DFT results

At the hybrid DFT (HSE06) level, the (11-20) surface of La2NiTiO6 [R-3] (8.3 Å film) (remark: not the ground state) shows a theoretical bandgap of 3.78 eV.